Calculated properties

Co2In2PdPt (No. 156); LDA (remark: doubtful: the cells may differ in a second way, such as a distortion that only some of them made, so their differences needn't come from the stated change); net magnetization 0.31 μB per atom
MoNbW3 (No. 42), +1% strain applied along the [010] axis; r²SCAN; cell parameter a 3.177 angstrom; unit-cell parameter b 4.553 angstrom; lattice parameter c 22.54 angstrom; density 15.08 g/cm^3; mean nearest-neighbour distance 2.731 angstrom; minimum distance from Mo to its nearest neighbors 2.716 angstrom
Mn2Ni3Pt3 (No. 8); PET-OMat-S (machine-learned potential) (remark: not the ground state); cell volume per atom 13.5 A^3/atom
Au4MnSe4 (I-42m); PBEsol; elastic stiffness c13 64.14 GPa; elastic stiffness c33 105.2 GPa; elastic stiffness c44 10.54 GPa; largest atomic spin magnetic moment 3.907 μ_B; Voigt-Reuss-Hill Poisson ratio ν_VRH 0.414; polycrystalline P-wave velocity 2.986 km/s